First-principles data

compound & space group & system & functional & result \\
\hline
K2LiWSb3O12 & P312 & temperature: 300 & r²SCAN & four-phonon scattering fraction for heat-carrying modes at 300 K from the Boltzmann transport equation with r2SCAN 9 %; Λ at κ$_{cum}$/κ$_L$ = 0.5 (r2SCAN phonon BTE, 300 K) 13.6 nm \\
La$_4$N$_2$Se$_3$ & C2/c & - & r²SCAN+rVV10 & four-phonon scattering fraction for heat-carrying modes at 300 K from the Boltzmann transport equation with r2SCAN 8 %; lattice thermal conductivity along the most conductive direction at 300 K (BTE, r2SCAN) 2.83 W/(m K) \\
Na$_2$GeTeO$_6$ & P$\bar{3}$1c & temperature: 300 & r²SCAN & four-phonon scattering fraction for heat-carrying modes at 300 K from the Boltzmann transport equation with r2SCAN 8 %; Λ at κ$_{cum}$/κ$_L$ = 0.5 (r2SCAN phonon BTE, 300 K) 33.5 nm \\
CsBaBi & Pnma & temperature: 300 & r²SCAN+rVV10 & four-phonon scattering fraction for heat-carrying modes at 300 K from the Boltzmann transport equation with r2SCAN 15 %; Λ at κ$_{cum}$/κ$_L$ = 0.5 (r2SCAN phonon BTE, 300 K) 17.0 nm \\
La2CuPaO6 & P63/mmc & temperature: 300 & r²SCAN & four-phonon scattering fraction for heat-carrying modes at 300 K from the Boltzmann transport equation with r2SCAN 5 %; Λ at κ$_{cum}$/κ$_L$ = 0.5 (r2SCAN phonon BTE, 300 K) 71.3 nm \\
CaCo$_2$PtO$_6$ & C2 & - & r²SCAN & four-phonon scattering fraction for heat-carrying modes at 300 K from the Boltzmann transport equation with r2SCAN 4 % \\
ZnF2 & Pa-3 & temperature: 300 & r²SCAN & four-phonon scattering fraction for heat-carrying modes at 300 K from the Boltzmann transport equation with r2SCAN 7 %; Λ at κ$_{cum}$/κ$_L$ = 0.5 (r2SCAN phonon BTE, 300 K) 9.6 nm \\
LaAuO$_3$ & Pnma & temperature: 300 & r²SCAN & four-phonon scattering fraction for heat-carrying modes at 300 K from the Boltzmann transport equation with r2SCAN 8 %; Λ at κ$_{cum}$/κ$_L$ = 0.5 (r2SCAN phonon BTE, 300 K) 12.0 nm \\